DFT results

compound & system & functional & remark & shortest hydrogen–silicon distance, from the molecule to the surface [Å] \\
\hline
Si(100)-(2×1), with one H on each dimer atom, carrying the product of Si-H* + Ru(EtCp)(dmpd) → Si-Ru(EtCp)* + Hdmpd & H2 adsorbed, 1.18 nm² cell & r²SCAN+rVV10 & the reference surface relaxed to a lower form & 3.49 \\